* silver cadmium aluminum telluride (AgCdAlTe3) (Cm), (001) in-plane biaxial strain of +0.8%: GGA-PBEsol CBM effective mass 0.08 m_e
* ordered Hf0.5Zr0.5Se5 (Amm2), (001) in-plane biaxial strain of -3.6%: r2SCAN+D3(BJ) strain energy per atom 29.20 meV per atom, average in-plane stress (tensile positive) -5.306 GPa
* C8O4Te2 (Pnnm): r2SCAN+D3(BJ) volume 16.1 Å^3/atom
* cubic potassium zinc trifluoride: AM05 ΔEf -2.46 eV atom⁻¹